{"compound": "free-standing (101) slab of polar orthorhombic (Pca21) ZrO2 with 8 cation layers", "system": "bulk polarization along c, N in place of O on the positive termination and H⁺ bound to the negative one, 1 of each per 37 Å² cell", "method": "r²SCAN+rVV10", "remark": "not checked against measurements", "expansion (+) or contraction (−) of the 7–8 cation layer spacing relative to bulk (numbering starts at the face the polarization points toward) [%]": -10.5}
{"compound": "m-Hf0.5Zr0.5O2 (-111) slab in vacuum (P21/c, 8 cation layers)", "system": "Hf and Zr occupying alternate planes, relaxed in-plane cell vectors, as-cleaved areas used, adsorbate-free", "method": "r²SCAN+rVV10", "remark": "this method missed its lab check", "relative change in interlayer spacing from the bulk value for cation layers 7 and 8 (layer 1 at the face with the higher vacuum level) [%]": 0.9}
{"compound": "t-HfO2 (112) slab in vacuum (P42/nmc, 8 cation layers)", "system": "hkl for a 3.6 × 3.6 × 5.2 Å cell, ε_biax = +1.5%, bare", "method": "r²SCAN+rVV10", "remark": "this method missed its lab check; it may have no barrier to the lower form; only metastable", "relative change in interlayer spacing from the bulk value for cation layers 7 and 8 (layer 1 at the face with the higher vacuum level) [%]": -23.1}